DFT results

Crystal; Symmetry; Case; Theory; Remark; Result
Au3Sn2Sb; -; thin (110)-oriented layer, around 13 Å in thickness, indices relative to the ordered structure's axes, outermost Sn exchanged for In; HSE06; -; work function Φ 4.18 eV
orthorhombic Pd2Au3In8(010) surface; Cmmm; 13.0 Å thick film; PBEsol; doubtful; DOS near E_F (about ±0.2 eV) 0.403 states/eV per atom
hexagonal YAuSi; P63/mmc; neutral Au-on-Si antisite (Au_Si), 24-atom cell, chemical potentials of the pure elements; r2SCAN; -; defect formation enthalpy ΔH_f 0.82 eV
monoclinic In2AlPSb2; Cm; neutral Sb vacancy (V_Sb) (site 1 of 4), 36-site supercell; r2SCAN; -; "average outward breathing displacement of the defect's nearest neighbours -0.529 Å; maximum displacement of a host atom from its unrelaxed position 1.054 Å"